r2SCAN with semicore states gives an O atom (bonded to 4 In at 2.10 to 2.29 Å) in a-InZnO (In:Zn = 5:1) (defect-free, melt-quenched sample 3) (remark: such values missed their lab check; a learned potential made the glass) a quadrupole coupling C_Q of ¹⁷O of 2.58 MHz. HSE06 on r2SCAN geometries gives an O atom (bonded to 1 Ga and 3 Zn; 3.36 Å from the defect) at interstitial H (charge -1; as a hydroxyl; nearest metals Ga at 2.5 Å, Zn at 2.6 Å, Zn at 2.8 Å, Zn at 2.8 Å and Ga at 3.1 Å) in a-GaZnO (Ga:Zn = 1:1) (remark: such values missed their lab check; a learned potential made the glass; metals trap two of the electrons; includes a lasting rearrangement of the glass) a quadrupole coupling C_Q of ¹⁷O of 3.88 MHz. LAK on r2SCAN geometries predicts that an O atom (bonded to 3 In and 1 Ga at 1.89 to 2.33 Å) in a-InGaO (In:Ga = 2:1) (defect-free, melt-quenched sample 4) (remark: such values missed their lab check; a learned potential made the glass) has a quadrupole coupling C_Q of ¹⁷O of 2.99 MHz. r²SCAN gives an O atom (neighbours Ga at 1.92 Å (which has 4 O), Ga at 1.95 Å (4 O), Ga at 2.03 Å (5 O), In at 2.59 Å (6 O); 3.77 Å from the defect) at interstitial H (charge -1; as H on metal; nearest metals Ga at 1.5 Å, In at 2.7 Å, Ga at 2.8 Å, Ga at 3.5 Å and Ga at 3.6 Å) in a-InGaO (In:Ga = 1:2) (remark: such values missed their lab check; a learned potential made the glass; usually not the lowest form at this charge; includes a lasting rearrangement of the glass) a quadrupole coupling C_Q of ¹⁷O of 3.90 MHz and a field-gradient asymmetry η of 0.60. HSE06 on r2SCAN geometries predicts that an O atom (bonded to 1 In, 1 Ga and 1 Zn; 2.78 Å from the defect) at an O vacancy holding one H (charge +1; as H on metal; the missing O was bonded to 1 In and 2 Ga; nearest metals Ga at 1.8 Å, In at 1.9 Å, Ga at 2.8 Å, Ga at 3.3 Å and Ga at 3.4 Å) in amorphous InGaZnO_x (In/Ga/Zn molar ratio 2/3/1) (remark: such values missed their lab check; a learned potential made the glass) has a quadrupole coupling C_Q of ¹⁷O of 5.63 MHz. HSE06 on r2SCAN geometries gives an O atom (bonded to 2 In and 2 Ga; to 1 In and 2 Ga without the defect; 3.41 Å from the defect) at an O vacancy holding one H (charge -1; as H on metal; the missing O was bonded to 1 In, 2 Ga and 1 Zn; nearest metals Zn at 2.1 Å, In at 2.2 Å, Ga at 2.2 Å, Ga at 2.8 Å and Zn at 3.1 Å) in amorphous InGaZnO_x (In/Ga/Zn molar ratio 1/4/1) (remark: such values missed their lab check; a learned potential made the glass; it may ionize in a larger cell; metals trap two of the electrons, and in HSE06 such forms are almost never as stable as charge +1) a quadrupole coupling C_Q of ¹⁷O of 3.77 MHz. HSE06 on r2SCAN geometries predicts that an O atom (bonded to 3 Ga; 2.82 Å from the defect) at interstitial H (charge -1; as a hydroxyl; nearest metals Ga at 2.5 Å, Ga at 2.5 Å, Ga at 2.6 Å, Ga at 2.6 Å and Ga at 2.9 Å) in a-InGaO (In:Ga = 1:5) (remark: such values missed their lab check; a learned potential made the glass; metals trap two of the electrons, and in HSE06 such forms are almost never as stable as charge +1; includes a lasting rearrangement of the glass) has a quadrupole coupling C_Q of ¹⁷O of 5.84 MHz. r²SCAN gives an O atom (bonded to 4 In; 3.43 Å from the defect) at an O vacancy holding one H (charge +1; as H on metal; the missing O was bonded to 4 In; nearest metals In at 2.1 Å, In at 2.1 Å, In at 2.4 Å, In at 2.5 Å and In at 3.5 Å) in In2O3 (amorphous) (remark: such values missed their lab check; a learned potential made the glass) a quadrupole coupling C_Q of ¹⁷O of 1.21 MHz and a field-gradient asymmetry η of 0.80. r²SCAN gives an O atom (bonded to 3 In and 1 Zn; 3.99 Å from the defect) at an O vacancy with one H 4.3 Å away (charge +1; as H on metal; the missing O was bonded to 3 Ga and 1 Zn; the metals nearest to the vacant site are Ga at 2.1 Å, Zn at 2.2 Å, Ga at 2.4 Å, Ga at 2.5 Å and Ga at 3.1 Å) in reduced-density amorphous InGaZnO4 (ρ = 5.53 g cm⁻³) (remark: such values missed their lab check; a learned potential made the glass; the structure isn't a minimum in HSE06) a quadrupole coupling C_Q of ¹⁷O of -2.66 MHz and a field-gradient asymmetry η of 0.33. LAK on r2SCAN geometries predicts that an O atom (bonded to 2 In and 2 Zn; 2.84 Å from the defect) at an O vacancy holding one H (charge +1; as H on metal; the missing O was bonded to 3 In and 1 Zn; nearest metals In at 2.1 Å, Zn at 2.4 Å, In at 2.6 Å, In at 2.7 Å and In at 3.0 Å) in amorphous In-Zn oxide (In:Zn = 2:1) (remark: such values missed their lab check; a learned potential made the glass; includes a lasting rearrangement of the glass) has a quadrupole coupling C_Q of ¹⁷O of -1.82 MHz. LAK on r2SCAN geometries predicts that an O atom (bonded to 1 In, 1 Ga and 2 Zn; 3.49 Å from the defect) at interstitial H (charge +1; as a hydroxyl; nearest metals Zn at 2.4 Å, Zn at 2.4 Å, Zn at 2.4 Å, Zn at 2.6 Å and In at 2.7 Å) in amorphous InGaZnO_x (In/Ga/Zn molar ratio 1/1/4) (remark: such values missed their lab check; a learned potential made the glass; includes a lasting rearrangement of the glass) has a quadrupole coupling C_Q of ¹⁷O of 1.15 MHz. LAK on r2SCAN geometries gives an O atom (bonded to 1 In, 1 Ga and 1 Zn; to 2 In, 1 Ga and 1 Zn without the defect; 2.88 Å from the defect) at an O vacancy (charge 0; the missing O was bonded to 2 In, 1 Ga and 1 Zn; nearest metals In at 1.7 Å, Ga at 1.8 Å, In at 2.7 Å, Zn at 2.7 Å and Ga at 3.6 Å) in amorphous InGaZnO_x (In/Ga/Zn molar ratio 3/1/2) (remark: such values missed their lab check; a learned potential made the glass) a quadrupole coupling C_Q of ¹⁷O of 2.86 MHz.